Simulation summary

rev-vdW-DF2 predicts that the reaction SiF* + H* → HF* + Si* on Ru(0001) (remark: this method missed its lab check) has a transition-state energy relative to the separately adsorbed reactants of 2.38 eV.

r²SCAN+rVV10//rev-vdW-DF2 predicts that CCHCHCCCHO* + O* → CCHCHCCCO* + OH* on Mo(111) (remark: the same calculation in rev-vdW-DF2 missed its lab check) has a transition-state energy relative to the separately adsorbed reactants of 1.39 eV.

RPBE//rev-vdW-DF2 predicts that the reaction H2* + F* → HF* + H* on Ir(111) precovered with 7.8 F per nm² (1.03 nm² cell) (remark: an adsorbed state may be short-lived) has a transition-state energy relative to the separately adsorbed reactants of 0.16 eV.

r²SCAN+rVV10//rev-vdW-DF2 gives CH₃C(CH)O* + O* → CH₃C(C)O* + OH* on Rh(111) (remark: the same calculation in rev-vdW-DF2 missed its lab check; the slab's lower magnetic state isn't used) a transition-state energy relative to the separately adsorbed reactants of 1.53 eV.